First-principles data

ordered PtS<sub>0.5</sub>Se<sub>1.5</sub> (P3m1, No. 156) by SCAN => near-Fermi-level density of states (DOS, window half-width ≈ 0.4 eV) 0.115 states/eV per atom
Heusler MnFe<sub>2</sub>Si by DFT-PBEsol => near-Fermi-level density of states (DOS, window half-width ≈ 0.4 eV) 0.817 states/eV per atom, spin polarisation near the Fermi level 84.42 %, maximum local spin moment 2.413 Bohr magnetons
Si3C (P-1), Mg substituting for Si (site 5 of 6), 1 in 24 by DFT-r2SCAN => near-Fermi-level density of states (DOS, window half-width ≈ 0.4 eV) 0.139 states/eV per atom
Y<sub>8</sub>As<sub>3</sub>Te<sub>4</sub>S (R-3m, No. 166), neutral point defect S<sub>Te</sub> (site 1 of 2), 32-atom supercell by DFT-r2SCAN => near-Fermi-level density of states (DOS, window half-width ≈ 0.4 eV) 0.371 states/eV per atom
ZrTiPd2Cu2Al2 (P-4m2) by r2SCAN+D3(BJ) => near-Fermi-level density of states (DOS, window half-width ≈ 0.4 eV) 0.428 states/eV per atom
Y<sub>3</sub>Pd<sub>12</sub>Ag intermetallic (P4/mmm, No. 123), neutral point defect Ag<sub>Y</sub> (site 2 of 2), 32-atom supercell by MS-B86bl => near-Fermi-level density of states (DOS, window half-width ≈ 0.4 eV) 0.778 states/eV per atom
V4GeSiN2 (P-6m2) by DFT (LDA) => near-Fermi-level density of states (DOS, window half-width ≈ 0.4 eV) 0.774 states/eV per atom
CaCu3Ir4O12 (Im-3), Ni substituting for Cu, 1 in 6 by DFT-HSE06 => near-Fermi-level density of states (DOS, window half-width ≈ 0.4 eV) 0.301 states/eV per atom
CsCl-type TiCo, point defect Ag<sub>Ti</sub>, doped with 25% silver by DFT-r2SCAN (remark: doubtful) => near-Fermi-level density of states (DOS, window half-width ≈ 0.4 eV) 0.814 states/eV per atom, spin polarisation near the Fermi level 9.91 %, total spin magnetic moment of the cell 2.734 Bohr magnetons, maximum local spin moment 1.293 Bohr magnetons
calcium copper sulfide (CaCu<sub>3</sub>S<sub>3</sub>) (R-3, No. 148) by TASK => near-Fermi-level density of states (DOS, window half-width ≈ 0.4 eV) 0.632 states/eV per atom
YRh<sub>4</sub>NiGa<sub>2</sub> intermetallic (P4/mmm, No. 123), neutral point defect V<sub>Ga</sub> (8-fold site), 32-atom supercell by DFT-PBEsol => near-Fermi-level density of states (DOS, window half-width ≈ 0.4 eV) 0.805 states/eV per atom, spin polarisation near the Fermi level -21.49 %, total spin magnetic moment of the cell 6.355 Bohr magnetons, maximum local spin moment 0.734 Bohr magnetons
WZnAl<sub>2</sub> intermetallic (I-4m2, No. 119), neutral point defect Al<sub>Zn</sub>, 36-atom supercell by DFT-r2SCAN => near-Fermi-level density of states (DOS, window half-width ≈ 0.4 eV) 0.135 states/eV per atom
Ni3Si (Pm-3m) by AM05 => near-Fermi-level density of states (DOS, window half-width ≈ 0.4 eV) 0.646 states/eV per atom
Ti<sub>2</sub>NbRuAl<sub>4</sub> intermetallic (Pmmm, No. 47), point defect Ta<sub>Nb</sub>, substituted fraction x = 1/4 by SOGGA => near-Fermi-level density of states (DOS, window half-width ≈ 0.4 eV) 0.648 states/eV per atom
lanthanum platinum antimonide (LaPt<sub>3</sub>Sb) (I4mm, No. 107) by optPBE-vdW => near-Fermi-level density of states (DOS, window half-width ≈ 0.4 eV) 0.521 states/eV per atom
cesium rubidium cadmium antimonide (CsRbCd<sub>2</sub>Sb<sub>2</sub>) (P4mm, No. 99), point defect Te<sub>Sb</sub> (site 1 of 2), substituted fraction x = 1/8 by vdW-DF2 => near-Fermi-level density of states (DOS, window half-width ≈ 0.4 eV) 0.106 states/eV per atom